[vdW-DF3-opt1] As2PS6 in P-31m, trigonal (remark: doubtful: the cell and its end members may not have kept one structure): AsS2–PS2 mixing energy (P-3m1 endmembers as reference) = -25.74 meV atom⁻¹